Within r2SCAN+rVV10, a top Co atom (originally bonded to 5 Cl) carrying 1 CO on CoCl2(10-14) (1.49 nm² cell) (remark: another spin state is close in energy) is found to have a Bader charge of the Co atom of 1.23 e, a total Bader charge of the ligands of -0.02 e, an outward displacement of the Co atom of 0.32 Å, a length of the Co atom's shortest bond to the surface of 2.40 Å and a number of the Co atom's remaining bonds to the surface of 5.